Computed values

Within PBEsol on HSE06 geometries, the complex formed by Si-site Mg and a Si-on-C antisite defect in 4H-SiC (4H polytype, charge +3, spin 1/2, on the quasi-cubic site of C and the quasi-cubic site of Si, about Cs symmetry, nucleus: Si with 4 C at 1.82 to 1.97 Å, 1 Mg at 2.39 Å and 3 Si at 2.45 to 2.49 Å, part of the defect, 4.29 Å from the atom with the most spin) (remark: the isotropic part lacks core polarization) is found to have an isotropic ²⁹Si hyperfine coupling a of 2.67 MHz and an axial ²⁹Si hyperfine coupling b (A∥ = a + 2b) of 0.24 MHz.